Simulation summary

HSE06@PBE gives ordered Mg0.5Zn0.5O in P-4m2, no. 115 ((100)-plane biaxial strain: +2.4%, cell clamped out of plane) a theoretical VBM–CBM gap of 3.35 eV. When Mg0.5Zn0.5O (alloy) is measured, the band gap is 4.5 eV (film). GGA-PBEsol predicts that TaPd5 in F-43m has a volume of 15.3 Å3/atom.